[HSE06 hybrid DFT] diamond cubic Si [Fd-3m], C on Si's site next to a vacancy of Si, charge +1, spin 1/2, about C3v symmetry, nucleus: Si with 4 Si at 2.35 to 2.36 Å, 4.06 Å from the atom with the most spin, mean of 3 alike (remark: sensitive to the k-mesh; the isotropic part lacks core polarization): ²⁹Si a_iso = 4.47 MHz, anisotropic part b of the silicon-29 hyperfine interaction (where A∥ = a + 2b) = -0.44 MHz